Crystal  Functional  Remark  Result
single Ni atom on freestanding monolayer h-BN with a single B vacancy whose 3 rim atoms are exchanged for O  rev-vdW-DF2 on r²SCAN+rVV10 geometries  the same calculation in r2SCAN+rVV10 missed its lab check; an electronic state is unsure  energy at the penetration transition state, referenced to the free atom 0.17 eV; transition-state energy for passing through the sheet, relative to an adatom on the pristine sheet 1.29 eV
Au adatom on free-standing h-BN monolayer containing a four-atom nanopore (one N and its three nearest neighbours) with O in place of its 6 rim atoms  r²SCAN+rVV10  this method missed its lab check  energy at the penetration transition state, referenced to the free atom 0.62 eV; ΔETS for passing through the sheet (ref. bulk Au) 4.43 eV; transition-state energy for passing through the sheet, relative to an adatom on the pristine sheet 1.16 eV
Ca single atom + V_Se(top) in free-standing GaSe monolayer  RPBE on r²SCAN+rVV10 geometries  the same calculation in r2SCAN+rVV10 missed its lab check  energy at the penetration transition state, referenced to the free atom -1.04 eV; transition-state energy for passing through the sheet, relative to an adatom on the pristine sheet 0.00 eV
one Ru atom on free-standing pristine monolayer h-BN  HSE06+rVV10 on r²SCAN+rVV10 geometries  the same calculation in r2SCAN+rVV10 missed its lab check; the top is a crossing of two electronic states  energy at the penetration transition state, referenced to the free atom 5.23 eV
lone titanium atom on a free-standing one-layer h-BN membrane with a 21.8° pentagon/heptagon tilt grain boundary of the N-N bonded type  r²SCAN+rVV10  this method missed its lab check; a lower path may be missing; the highest hop lies on one face, not in the crossing  energy at the penetration transition state, referenced to the free atom -0.24 eV; ΔETS for passing through the sheet (ref. bulk Ti) 4.64 eV; transition-state energy for passing through the sheet, relative to an adatom on the pristine sheet 0.59 eV
Zr/1H-NbS₂ free-standing monolayer with one S2 double vacancy, both S atoms of a column removed (one Zr atom)  rev-vdW-DF2  the same calculation in r2SCAN+rVV10 missed its lab check  energy at the penetration transition state, referenced to the free atom -5.68 eV; ΔETS for passing through the sheet (ref. bulk Zr) 0.67 eV; transition-state energy for passing through the sheet, relative to an adatom on the pristine sheet 2.34 eV
one Re atom on suspended graphene with a H-saturated double vacancy, each of its 4 edge atoms bearing one H  r²SCAN+rVV10  this method missed its lab check; a second code binds it more weakly; the highest hop lies on one face, not in the crossing  energy at the penetration transition state, referenced to the free atom -0.54 eV
one Pb atom on free-standing monolayer 1T-ZrS2 with two S vacancies, one in each face and as close as they can be  HSE06+rVV10 on r²SCAN+rVV10 geometries  the same calculation in r2SCAN+rVV10 missed its lab check; may not be converged; the empty opening is metastable  energy at the penetration transition state, referenced to the free atom -2.11 eV; transition-state energy for passing through the sheet, relative to an adatom on the pristine sheet 0.14 eV
free-standing h-BN monolayer with one B vacancy and one Br atom on its surface  RPBE-D3(0) on r²SCAN+rVV10 geometries  r2SCAN+rVV10 missed the one such barrier measured; partly strain, at r2SCAN+rVV10's lattice constant  ETS for permeation (relative to the free atom) 0.26 eV; energy relative to ½ Br2 (at the transition state for passing through) 1.38 eV; energy relative to an adatom on the pristine sheet (at the transition state for passing through) 0.74 eV
one Bi atom on unsupported 1T-PtSe₂ monolayer with one missing Pt atom  rev-vdW-DF2 on r²SCAN+rVV10 geometries  the same calculation in r2SCAN+rVV10 missed its lab check  energy at the penetration transition state, referenced to the free atom -0.81 eV; transition-state energy for passing through the sheet, relative to an adatom on the pristine sheet 0.27 eV
Sr (single atom) / free-standing pristine 1L 1T-PtSe₂  r²SCAN+rVV10  this method missed its lab check; may not be converged  energy at the penetration transition state, referenced to the free atom 0.23 eV; ΔETS for passing through the sheet (ref. bulk Sr) 2.21 eV
single In atom on suspended graphene with a hexavacancy (one C6 ring missing) whose 6 rim atoms are each saturated with one F  rev-vdW-DF2 on r²SCAN+rVV10 geometries  the same calculation in r2SCAN+rVV10 missed its lab check; may not be converged  energy at the penetration transition state, referenced to the free atom -0.40 eV; transition-state energy for passing through the sheet, relative to an adatom on the pristine sheet 0.55 eV
single Mo atom on free-standing ML 1T-PtS₂ with a top-bottom S vacancy pair at the shortest possible separation  rev-vdW-DF2 on r²SCAN+rVV10 geometries  the same calculation in r2SCAN+rVV10 missed its lab check; includes a lasting relaxation of the sheet; the empty opening is metastable  energy at the penetration transition state, referenced to the free atom -3.91 eV; transition-state energy for passing through the sheet, relative to an adatom on the pristine sheet -1.13 eV
one Cu atom on free-standing monolayer 1H-MoS2 with two neighbouring empty S columns  RPBE on r²SCAN+rVV10 geometries  the same calculation in r2SCAN+rVV10 missed its lab check  energy at the penetration transition state, referenced to the free atom -0.55 eV; transition-state energy for passing through the sheet, relative to an adatom on the pristine sheet 0.22 eV
Ga (single atom) / free-standing pristine 1L 1T-HfSe₂  r²SCAN+rVV10  this method missed its lab check; may not be converged  energy at the penetration transition state, referenced to the free atom 1.39 eV; ΔETS for passing through the sheet (ref. bulk Ga) 4.42 eV
lone tungsten atom on a free-standing one-layer h-BN membrane with a 21.8° pentagon/heptagon tilt grain boundary of the N-N bonded type  HSE06+rVV10 on r²SCAN+rVV10 geometries  the same calculation in r2SCAN+rVV10 missed its lab check; the highest hop lies on one face, not in the crossing  energy at the penetration transition state, referenced to the free atom 0.63 eV; transition-state energy for passing through the sheet, relative to an adatom on the pristine sheet 0.96 eV
single Sc atom on a pristine 2D GaS sheet, one monolayer thick and freestanding  rev-vdW-DF2 on r²SCAN+rVV10 geometries  the same calculation in r2SCAN+rVV10 missed its lab check; the highest hop lies on one face, not in the crossing  energy at the penetration transition state, referenced to the free atom -1.04 eV
single W atom on freestanding pristine monolayer 1H-MoS₂  rev-vdW-DF2 on r²SCAN+rVV10 geometries  the same calculation in r2SCAN+rVV10 missed its lab check  energy at the penetration transition state, referenced to the free atom -1.00 eV
single Cr atom on free-standing monolayer 1H-MoSe₂ with a V_MoSe6 vacancy complex (one Mo and its six Se neighbours missing)  rev-vdW-DF2 on r²SCAN+rVV10 geometries  the same calculation in r2SCAN+rVV10 missed its lab check; the empty opening is metastable  energy at the penetration transition state, referenced to the free atom -4.41 eV; transition-state energy for passing through the sheet, relative to an adatom on the pristine sheet -3.27 eV
B/h-BN (one atom on a pristine free-standing monolayer)  HSE06-D3(BJ) on r²SCAN+rVV10 geometries  r2SCAN+rVV10 missed the one such barrier measured; bonds of the sheet break open; changing places with one of the sheet's atoms may be far easier; partly strain, at r2SCAN+rVV10's lattice constant  ETS for permeation (relative to the free atom) 1.45 eV
single K atom on freestanding graphene with an alternating N/O-substituted divacancy of 4 rim atoms  RPBE on r²SCAN+rVV10 geometries  the same calculation in r2SCAN+rVV10 missed its lab check; the top is a crossing of two electronic states  energy at the penetration transition state, referenced to the free atom 2.05 eV; transition-state energy for passing through the sheet, relative to an adatom on the pristine sheet 2.94 eV
one Ca atom on free-standing monolayer 1H-MoS2 with one S vacancy in the upper face  HSE06+rVV10 on r²SCAN+rVV10 geometries  the same calculation in r2SCAN+rVV10 missed its lab check; an electronic state is unsure  energy at the penetration transition state, referenced to the free atom 3.34 eV; transition-state energy for passing through the sheet, relative to an adatom on the pristine sheet 4.88 eV
single Zr atom on free-standing monolayer 1H-MoS₂ with a V_MoS6 vacancy complex (one Mo and its six S neighbours missing)  r²SCAN+rVV10  this method missed its lab check; the saddle is unconfirmed; may not be converged; the empty opening is metastable  energy at the penetration transition state, referenced to the free atom -8.17 eV; ΔETS for passing through the sheet (ref. bulk Zr) -2.21 eV; transition-state energy for passing through the sheet, relative to an adatom on the pristine sheet -5.21 eV
one Sn atom on free-standing monolayer 1H-NbS2 with two S vacancies, one in each face and as close as they can be  r²SCAN+rVV10 on rev-vdW-DF2 geometries  this method missed its lab check; noisy, as this method makes the sheet falsely magnetic  energy at the penetration transition state, referenced to the free atom -1.82 eV; transition-state energy for passing through the sheet, relative to an adatom on the pristine sheet 2.02 eV
one Pt atom on free-standing monolayer 1T-PtSe2 with one Pt vacancy  RPBE on r²SCAN+rVV10 geometries  the same calculation in r2SCAN+rVV10 missed its lab check  energy at the penetration transition state, referenced to the free atom -2.53 eV; transition-state energy for passing through the sheet, relative to an adatom on the pristine sheet 0.05 eV
Cr/1T-PtSe₂ monolayer with one upper-face Se monovacancy (one Cr atom, no substrate)  rev-vdW-DF2 on r²SCAN+rVV10 geometries  the same calculation in r2SCAN+rVV10 missed its lab check  energy at the penetration transition state, referenced to the free atom -1.56 eV; transition-state energy for passing through the sheet, relative to an adatom on the pristine sheet 0.08 eV
one Cr atom on free-standing monolayer 1H-MoS2 with Re in place of one Mo  r²SCAN+rVV10  this method missed its lab check; the top is a crossing of two electronic states  energy at the penetration transition state, referenced to the free atom 0.44 eV; ΔETS for passing through the sheet (ref. bulk Cr) 4.18 eV; transition-state energy for passing through the sheet, relative to an adatom on the pristine sheet 1.81 eV
atomic bromine (one atom) on free-standing single-layer graphene with one V_C defect  HSE06-D3(BJ) on r²SCAN+rVV10 geometries  r2SCAN+rVV10 missed the one such barrier measured; partly strain, at r2SCAN+rVV10's lattice constant  ETS for permeation (relative to the free atom) 2.93 eV; energy relative to ½ Br2 (at the transition state for passing through) 4.08 eV
single Hf atom on freestanding pristine monolayer 1H-WS₂  HSE06+rVV10 on r²SCAN+rVV10 geometries  the same calculation in r2SCAN+rVV10 missed its lab check  energy at the penetration transition state, referenced to the free atom 1.10 eV
one Ni atom on free-standing monolayer 1H-MoS₂ with O substituting both S atoms of one column  r²SCAN+rVV10  this method missed its lab check  energy at the penetration transition state, referenced to the free atom 0.74 eV; ΔETS for passing through the sheet (ref. bulk Ni) 5.59 eV; transition-state energy for passing through the sheet, relative to an adatom on the pristine sheet 4.02 eV
Rh (single atom) / free-standing pristine 1L 1T-PtS₂  r²SCAN+rVV10  this method missed its lab check; may not be converged  energy at the penetration transition state, referenced to the free atom -0.65 eV; ΔETS for passing through the sheet (ref. bulk Rh) 5.13 eV
one Y atom on free-standing monolayer 1H-MoS2 with two neighbouring empty S columns  r²SCAN+rVV10  this method missed its lab check  energy at the penetration transition state, referenced to the free atom -3.08 eV; ΔETS for passing through the sheet (ref. bulk Y) 1.26 eV; transition-state energy for passing through the sheet, relative to an adatom on the pristine sheet -0.44 eV